DFT results

1. MgPbS2 (C2/m): HSE06 calculated bandgap 1.7 eV
2. trigonal In2BP2Sb (P3m1): PBEsol (remark: without LO-TO splitting) highest Γ-point phonon frequency 515 cm^-1
3. ZrSeTe (P-3m1): LDA mean atomic volume 25 Å³/atom
4. tetragonal Y2AgSn (P4/mmm): WC average DOS within approximately ±0.2 eV of the Fermi level 0.972 states/eV per atom, ⟨v_F⟩ 2.769 10⁵ m/s